Simulation summary

PBEsol on r2SCAN geometries run on RuSi [Pm-3m], La on Si's site, rich limits set by the pure elements or spontaneous vacancies, ignoring other compounds (remark: not checked against measurements) finished: La impurity formation energy in the Ru-rich limit, referenced to bulk La = 2.29 eV, La impurity formation energy in the Si-rich limit, referenced to bulk La = 3.21 eV
ωB97M-V/SMD//B3LYP-D4 run on the aqueous oxidation of the Si-H bond of Si(SiH3)(OH)2-H (a cluster model of silicon) by H2O2 with NH3, 3 further explicit waters, etchant at 1 mol/L, its parts already together, multistep oxidation (remark: this method missed its lab check) finished: ΔE‡_elec(gas) contribution to ΔG‡ (25 °C) = 8.1 kJ/mol, continuum solvation contribution to ΔG‡ at 25 °C = 5.8 kJ/mol, ZPE contribution to ΔG‡ at 25 °C = 6.8 kJ/mol, thermal correction to ΔH‡ at 25 °C (ZPE not included) = -1.4 kJ/mol, −TΔS‡ at 25 °C = 57.4 kJ/mol
r2SCAN meta-GGA run on a-InGaZnO (In:Ga:Zn = 1:3:6), O atom (bonded to 4 Zn; 3.35 Å from the defect) at interstitial H (charge +1; as a hydroxyl; nearest metals Ga at 2.4 Å, Ga at 2.5 Å, Zn at 2.6 Å, Zn at 2.7 Å and Ga at 2.9 Å) (remark: not checked against measurements; a learned potential made the glass; without the cell's charged background, about 0.2 eV higher per unit of positive charge; with the core hole its sign may differ) finished: initial-state ΔBE(O 1s) vs. the O mean in the defect-free film = -0.19 eV, initial-state oxygen 1s core-electron binding energy minus that of the same atom without the defect = 0.02 eV
r2SCAN meta-GGA run on amorphous ternary oxide containing gallium and zinc in a mole ratio of 1 to 1, O atom (bonded to 3 Ga and 1 Zn; 3.53 Å from the defect) at interstitial H (charge -1; as a hydroxyl; nearest metals Zn at 2.4 Å, Zn at 2.4 Å, Zn at 2.5 Å, Zn at 2.6 Å and Ga at 2.7 Å) (remark: such values missed their lab check; a learned potential made the glass; metals trap two of the electrons; includes a lasting rearrangement of the glass) finished: ¹⁷O quadrupole coupling C_Q (eQV_zz/h) = 2.32 MHz, asymmetry parameter of the nuclear quadrupole interaction = 0.66
harmonic transition-state theory on r2SCAN+rVV10//rev-vdW-DF2 run on reaction Ru(cymene)(tmm)* + O* → Ru(cymene)* + CH2C(CH2)CH2O* on Ru(0001) precovered with 5.0 O per nm², 1.59 nm² cell, cymene: p-cymene, tmm: trimethylenemethane (remark: the same calculation in rev-vdW-DF2 missed its lab check on clean surfaces' barriers; a lower minimum lies just before the saddle; DFT didn't follow the whole path; may be too fast, as any rise to the separated fragments isn't counted) finished: log10 of the forward rate coefficient in s⁻¹ per surface site at 200 °C, for unit coverages of the reactants = 11.7, log10 of the forward rate coefficient in s⁻¹ per surface site at 300 °C, for unit coverages of the reactants = 12.0, log10 of the forward rate coefficient in s⁻¹ per surface site at 400 °C, for unit coverages of the reactants = 12.2
HSE06 on r2SCAN+rVV10 geometries run on ZnS with 50% cation-site Cd doping in the layered-hexagonal (h-BN-type) phase, layers held planar, zero external stress, random alloy modelled by one Zn₂₄Cd₂₄S₄₈ SQS (remark: not checked against measurements) finished: ΔE_v relative to wurtzite (anion alignment) = -0.09 eV, E_CBM − E_CBM(wurtzite), aligned at the anions = -0.36 eV
r2SCAN meta-GGA run on Ti₃SiC₂ [P6₃/mmc], Rh interstitial defect (Rhᵢ) (remark: not checked against measurements) finished: heat of solution of Rh from bulk rhodium = -0.06 eV
r2SCAN+rVV10 run on wurtzite Al₀.₆₇Sc₀.₃₃N(0001) thin-film capacitor with its top and bottom Mo(110) electrodes shorted together, 8 cation planes thick, ordered alloy with zigzag chains of the rarer cation, bcc Mo strained to fit the film, abrupt single-domain model, polarized from bottom to top, with one N vacancy in the layer of cation plane 4 from the bottom, one per 83 Å², neutral cell, planes counted from the interface that the polarization points away from (remark: not checked against measurements) finished: out-of-plane polar shift between the cation and anion sublattices at cation layer 1 = 0.50 Å, out-of-plane polar shift between the cation and anion sublattices at cation layer 2 = 0.47 Å, out-of-plane polar shift between the cation and anion sublattices at cation layer 3 = 0.46 Å, out-of-plane polar shift between the cation and anion sublattices at cation layer 4 = 0.51 Å, out-of-plane polar shift between the cation and anion sublattices at cation layer 5 = 0.54 Å, out-of-plane polar shift between the cation and anion sublattices at cation layer 6 = 0.54 Å
HSE06 hybrid DFT run on m-ZrO₂, C–Ge defect pair (C_O–Ge_Zr), charge -1, spin 1/2, on the O site with 4 Zr at a mean 2.21 Å, about C1 symmetry, nucleus: Zr with 6 O at 2.07 to 2.29 Å and 1 C at 2.50 Å, 2.5 Å from the atom with the most spin (remark: this charge is never the stable one; the isotropic part is numerically unsure by about 3 MHz; the isotropic part lacks core polarization) finished: ⁹¹Zr isotropic hyperfine coupling constant = -9.19 MHz
r2SCAN+rVV10 run on α-cristobalite SiO2(101) with 4.9 single silanols per nm², band of the bend of OH bonded to Hf and Si (one mode per cell) at the reacting site after the step La-O-H* + HfCl4 → La-O-HfCl3* + HCl (earlier: LaCp3 binds at O-H and loses Cp as CpH, then H2O replaces the grafted group's Cp with OH, releasing CpH (twice)), 1.6 nm² cell (remark: the product may have lower forms) finished: weight of the assigned motion in the band = 79 %
PBEsol on r2SCAN geometries run on TiC [Fm3̄m], Cd substitutional on Ti (Cd_Ti) (remark: not checked against measurements) finished: heat of solution of cadmium (references: bulk Cd and bulk Ti) = 7.91 eV
r2SCAN ΔSCF on r2SCAN+rVV10 geometries run on pristine (001) facet of C54-type TiSi₂, C atom (in C2H6N; bonded to 3 H and N; one of 2 alike) of reacted Ta(NMe2)5 (split into C8H24N4Ta (on Si and Ti) and C2H6N (on Ti)), surface concentration Γ = 0.64 nm⁻² (remark: not checked against measurements; the thin slab distorts; the surface is metastable, as it has a lower form; other products may be lower) finished: initial-state part of the C 1s shift (relative to C bonded to 3 H and N in gaseous Ta(NMe2)5, after adding the adsorbate-free surface's work function) = 0.50 eV